Computed values

## gas-phase dissociation Ru(PhEt)(cod) → Ru(cod) + PhEt, PhEt: ethylbenzene, cod: 1,5-cyclooctadiene
ωB97M-V//ωB97X-D3(BJ) results
remark: not checked against measurements
bond dissociation energy (BDE) at 0 K: 2.64 eV

## amorphous InGaZnO4 of low density (4.75 g/cm³), O atom (bonded to 2 Ga and 1 Zn; 3.52 Å from the defect) at an O vacancy (charge +2; the missing O was bonded to 1 In, 1 Ga and 1 Zn; nearest metals In at 2.4 Å, Zn at 2.5 Å, Ga at 3.0 Å, Ga at 3.4 Å and Zn at 3.8 Å)
r2SCAN results
remark: such values missed their lab check; a learned potential made the glass; includes a lasting rearrangement of the glass
oxygen-17 quadrupolar coupling C_Q: 5.93 MHz
quadrupole asymmetry parameter η: 0.31

## vacant O site near the boundary between non-crystalline Al2O3 and non-crystalline InGaZn4O7, in the amorphous InGaZn4O7, 6.4 Å away from interface 1
r2SCAN results
remark: one site in one model; shallow levels aren't counted; a lower structure may be missing
energetically favored charge state with the Fermi level at the top of the valence band of amorphous InGaZn4O7: 2 e
stable defect charge for the Fermi level at the bottom of the conduction band of amorphous InGaZn4O7: 0.00 e

## initially bare Al(111), after adsorbing 10.9 F per nm², reaction HF(g) → F(surface) + 1/2 H2(g), 0.83 nm² cell
rev-vdW-DF2//r2SCAN+rVV10 results
remark: r2SCAN+rVV10 missed its lab check; a rebuilt layer, which a real surface needn't reach
integral reaction energy at this coverage, averaged from zero coverage: -1.72 eV

## reaction CH3C* → CH3* + C* on N-terminated ε-TaN(10-11)
optB88-vdW//rev-vdW-DF2 results
remark: not checked against measurements
reaction energy at infinite separation of the adsorbed species: 0.56 eV

## zincblende AlP, P vacancy, defect charge +1, concentration 1e20 cm⁻³, carrier-phonon scattering not included
PBEsol (partly with r2SCAN force constants) + T-matrix and Boltzmann transport results
remark: the same calculation in r2SCAN missed its lab check on dopants that give free carriers; the defect's scattering is probably a little low; a lower structure may have been missed; this charge state may not be the stable one; rough, as an atom is too loosely held to be harmonic
200 K lattice thermal conductivity: 38.4 W m⁻¹ K⁻¹
400 K lattice thermal conductivity: 23.4 W m⁻¹ K⁻¹
600 K lattice thermal conductivity: 17.2 W m⁻¹ K⁻¹

## SiF4 adsorbed on bare Co(0001), coverage 1.19 per nm², intact
r2SCAN+rVV10 results
min. nonbonded d(F···Co), F in adsorbate, Co in surface: 3.06 Å
maximum change in Si–F bond length upon adsorption: 0.004 Å

## methylated amorphous SiO2 with 2.8 Si-CH3/nm² and 1.4 OH/nm² (model of SiOCH), reaction Ru(tmm)(CO)3 → Ru(tmm)(CO)2* + CO (Ru(tmm)(CO)3 = tricarbonyl(trimethylenemethane)ruthenium) at a full inhibitor layer of butyltrihydroxysilane (bound by Si(nBu)(OH)3 → SiC4H11O3* + H*; 2.8 per nm²), less one molecule per cell,, at a gas pressure of 10 Pa, in a 1.45 nm² simulation cell
transition-state theory on r2SCAN+rVV10 results
remark: not checked against measurements; from a constrained structure, not a true saddle; one patch of a glass that a learned potential made; the slab may have a lower form; with estimated vibrations
log10(A / s⁻¹) for the reaction from the adsorbed state at 250 °C: 13.1
lg(k/s⁻¹) for the reaction starting from the adsorbed state, 250 °C: -7.2

## substitutional Ti on the Al site at the Σ3 (112)[1-10] symmetric tilt grain boundary of CsCl-type RhAl, ground-state solute position, one solute per 0.87 nm² of boundary
r2SCAN results
distance between the titanium solute and its closest rhodium neighbor: 2.53 Å
distance between the titanium solute and its closest aluminum neighbor: 2.95 Å
Bader partial charge of the Ti impurity atom: 1.54 e
Ti solute Voronoi volume: 13.5 Å³

## reaction Cu(hfac)(cod)* + O* → Cu(CF3C(O)CC(CF3)O)(cod)* + OH* on Cu(111), cod: 1,5-cyclooctadiene, hfac: hexafluoroacetylacetonate
optB88-vdW//rev-vdW-DF2 results
remark: the same calculation in rev-vdW-DF2 missed its lab check; the barrier may be too low, as DFT didn't follow the whole path
E_act vs. separately adsorbed reactants: 0.54 eV

## zincblende SiC, Cu substituting for C (Cu(C))
HSE06 results
remark: less sure for a partly filled d or f shell; a lower state may be missing; a charge may not be stable; this method missed its lab check
charge-state transition level (2+/+) referenced to the VBM: 1.35 eV
charge-state transition level (2+/+) under the CBM: 0.87 eV

## CH3CHC* → CH2CHC* + H* step on the Al-terminated γ-TiAl(110) slab
harmonic transition-state theory on rev-vdW-DF2 results
remark: this method missed its lab check on barriers
log10 k_fwd (s⁻¹) at 200 °C: 2.0
log10 k_fwd (s⁻¹) at 300 °C: 3.9
log10 k_fwd (s⁻¹) at 400 °C: 5.3
log10(k_rev/s⁻¹) at 300 °C, per site at unit coverages: 3.1

## gas-phase dissociative ionization e⁻ + SnCl2(NCMe) → SnCl(NCMe) + Cl⁺ + 2 e⁻, NCMe: acetonitrile
PBE0-D3(BJ)//ωB97X-D3(BJ) results
remark: not checked against measurements
thermodynamic threshold energy at 0 K: 17.01 eV

## α-Al2O3 (R-3c), Ni substituting for Al (Ni(Al)), charge +1, atom: O with 3 Al at 1.88 to 2.00 Å and 1 Ni at 1.90 Å, 1.9 Å from the defect
r2SCAN results
net Bader charge on O in the ground state: -1.40 e
change in O Bader charge relative to the perfect crystal: 0.28 e

## W at the Σ17 (530)[001] symmetric tilt grain boundary in bcc Mo, substituting for Mo 1.9 Å from the boundary plane, one solute atom per 0.87 nm²
r2SCAN results
remark: this method missed its lab check
segregation energy ΔE_seg from a bulk Mo substitutional site (negative if bound): 0.09 eV

## gas-phase dissociative electron attachment e⁻ + Pd(allyl)(NH2) → Pd(allyl)⁻ (rearranged) + NH2
r2SCAN-D4//ωB97X-D3(BJ) results
remark: not checked against measurements
thermodynamic threshold energy at 0 K: 2.06 eV